| formula | space group | system | theory | remark | result | observed |
|---|---|---|---|---|---|---|
| GeTiO₃ | R3̄, rhombohedral | - | LDA | - | hole effective mass m_h* harmonically averaged over directions 0.576 m0 | - |
| MnP-type NiGe | - | - | PBE | - | formation energy from the elements -0.31 eV/atom | - |
| B₂NAs | Cm, monoclinic | - | GFN1-xTB (tight binding) | - | average volume per atom 9.5 Å3/atom | - |
| Mo₃InTe₃(0001) surface | P6₃/m, hexagonal | 6.9 Å film | r2SCAN | - | calculated VBM–CBM gap 0.00 eV | bulk Mo3InTe3 (P63/m): band gap 0 eV (a metal, no gap) |
| PtNiAl₃ | P3m1, trigonal | - | PBE | - | unit-cell parameter a 4.146 angstrom; unit-cell parameter c 5.086 angstrom; volumetric mass density 7.342 g/cc; ⟨d_NN⟩ 2.489 angstrom; shortest interatomic distance 2.461 angstrom | - |
| Si₂GeN₄ | P1, triclinic | neutral nitrogen-site vacancy (V_N) (site 9 of 16), 28-atom cell, from the pure elements | PBE | doubtful: it includes the strain energy of another functional's geometry | formation energy 3.73 eV | - |
| In2BAs3 | Imm2 | (100) surface, 3.9 Å film | r2SCAN | - | E_vac − E_CBM 3.72 eV | - |
| L12 PtNi₃(111) surface | - | 6.3 Å film | PBE | doubtful | density of states within about 0.2 eV of the Fermi energy 1.820 states/eV per atom | - |
| ZnTe(101̄0) surface | P6₃mc, hexagonal | 11.1 Å film | HSE06@PBE | - | ionisation energy 5.57 eV | ZnTe (phase not stated): ionisation energy 5.76 eV (photothreshold) |
| LiSr₄Mg | I422, tetragonal | neutral lithium-site vacancy (V_Li), 24-atom cell | PBEsol | - | mean outward displacement of first-shell atoms from the defect site 0.008 angstrom; maximum displacement of a host atom from its unrelaxed position 0.205 angstrom | - |
| HfSnS₄(110) surface | I4₁/a, tetragonal | 8.8 Å film | PBE | - | E_vac − E_CBM 5.00 eV | - |
| rhombohedral Bi | R-3m | (10-11) surface, 11.3 Å film | PBE | doubtful | density of states within about 0.2 eV of the Fermi energy 0.183 states/eV per atom | - |